DFT results

## cubic NbCrCo₂ [Fm-3m, no. 225]
r2SCAN meta-GGA results
volume per atom: 13.2 Å3/atom

## Sb2SiTe5 [P-1], no spin
r2SCAN+rVV10 results
formation enthalpy: -0.10 eV atom⁻¹